Crystal  Symmetry  Case  Method  Remark  Result
GaCr₄AuS₈  #216  point defect Co_Au, 1 in 4  HSEsol  not the ground state  net spin moment of the cell 50.25 μB; largest spin moment on one atom 2.908 μB
Sn₂ZnBeAs₄  #82  (100) face, 11.4 Å film  DFT-HSE06  -  calculated smallest direct gap 1.387 eV